## MgO (Fm-3m, cubic), Ti_Mg–Hᵢ pair, charge -1, spin 1, about C3v symmetry, nucleus: Mg with 1 H at 1.79 Å and 6 O at 2.12 to 2.24 Å, 2.84 Å from the atom with the most spin, mean of 3 alike
r²SCAN on HSE06 geometries results
C_Q(²⁵Mg): -5.83 MHz
atomic spin population (Voronoi partitioning): 0.011 electrons